Computed values

GeO$_3$Ti (space group #99); DFT-PBEsol; m$_h$* (harmonic average over directions): 0.608 m0
Zr2CN (space group R-3m), -0.75% biaxial strain in the (0001) plane; PET-OMAD-S (machine-learned potential); strain energy per atom: 1.890 meV/atom; avg. in-plane stress (+ = tension): -3.314 GPa
Cd$_5$OSe$_4$ (space group #139); DFT-PBEsol; formation energy per atom: -0.51 eV/atom
AsGaInSb (space group #6), (010) in-plane biaxial strain of -4.5%; DFT (LDA); calculated E$_{gap}$: 0.00 eV